Calculated properties

r2SCAN meta-GGA gives TaMoCAs in P3m1 a N(E) within ~0.2 eV of EF of 0.355 states/eV per atom and an average band velocity magnitude at EF of 3.018 10⁵ m/s.